Computed values

At the B3LYP-D4/C-PCM with no outer waters level, the aqueous species Au(C₂H₈N₂)₂³⁺ (square planar, singlet, ligand bound by 4 amine N; ligand, in any protonation state: ethylenediamine) shows a maximum harmonic frequency ω_max of 3498 cm^-1.
According to HSE06, a platinum-for-gallium substitution (PtGa) in gallium arsenide (GaAs) (charge 0, spin 3/2, about Td symmetry, nucleus: Pt with 4 As at 2.44 Å, part of the defect and with the most spin) (remark: the ground state is unsure) has a ∫(ρ↑ − ρ↓) dV over the atom's Voronoi cell of 0.985 electrons, a s-orbital spin population in the atom's PAW sphere of -0.002 electrons, a l = 1 component of the spin population in the atom's PAW sphere of 0.048 electrons and a d-orbital spin population in the atom's PAW sphere of 0.653 electrons.
At the r2SCAN ΔSCF on HSE06 geometries level, an O atom (bonded to 4 Hf at 2.11 to 2.36 Å; 2.3 Å from the defect's centre; 5.2 Å into the monoclinic HfO2 from the interface) at an O vacancy (charge +1; spin moment 1 μB; 5.9 Å into the monoclinic HfO2 from the interface) in a stack of amorphous SiO₂ with a monoclinic HfO₂(001) overlayer (remark: atoms' shifts narrowly missed their lab check; one small model of the interface; the mean of any spin-split line) shows an O 1s chemical shift relative to the same atom in the absence of the defect of 0.46 eV.
At the RPBE on r2SCAN geometries level, interstitially incorporated Ga in amorphous Ni₅₀Ta₅₀ (inserted into the largest voids, then relaxed, average over sites) (remark: not checked against measurements; a learned potential made the glass; some hops end in hardly any well) shows an E_sol at the TS of the minimum-barrier hop (vs. bulk Ga) of 1.28 eV.
According to r2SCAN-D4/SMD//B3LYP-D4, the silicon nitride wet-etch step in which aqueous HF with HCl breaks the Si-N bond of the model cluster Si(OH)F₂-NHSiH₃ (explicit solvation by 3 extra waters, 1 molar etchant in preassociated form, associative channel, distinct from the lowest channel identified) (remark: this method missed its lab check; rough, as a constrained structure stands in for a saddle; ωB97M-V's Si-N barriers are far below those from measured etch rates) has a Gibbs energy of activation at 25 °C taken as the largest increase from the reactants or any preceding minimum of 58.2 kJ mol⁻¹.
According to r2SCAN ΔSCF on r2SCAN+rVV10 geometries, an I atom (bonded to Hf of the surface; accepting an H bond from O) of reacted HI (split into I (on Hf) and H (on O)) on bare monoclinic HfO2(-111) (coverage 0.76 per nm²) (remark: its lab check passed, but had no case like this; other products may be lower) has a binding energy Eb of the iodine 3d5/2 level with respect to the vacuum level of the surface without adsorbates (calibrated to one measured line) of 624.14 eV.
At the r2SCAN+rVV10 level, a loss peak (mostly the O-H stretch of hydrogen-bonded OH bonded to Si) in the infrared difference spectrum (after less before, reacting groups only, field normal to the surface, 20 cm-1 line width) of the step O-H* + O-MoCl4* → (O)2MoCl3* + HCl (earlier: MoCl5 binds at O-H and loses Cl as HCl) on amorphous SiO2 with 4.1 OH per nm² (1.5 nm² cell) (remark: not checked against measurements; one small patch, and a learned potential made the glass; the product may have lower forms) shows an integrated IR intensity of a single line as high as the loss peak, per cell of 120 km/mol.
At the ωB97M-V//ωB97X-D3(BJ) level, the gas-phase abstraction Ru(PhEt)(chd) + F → Ru(cyclo[C(CH2CH2)CHCHCHCHCH])(chd) + HF (PhEt: ethylbenzene, chd: 1,3-cyclohexadiene) (remark: this method missed its lab check on activation energies) shows a 298 K activation enthalpy for the doublet channel measured from the separated-reactant asymptote of -99.8 kJ mol⁻¹.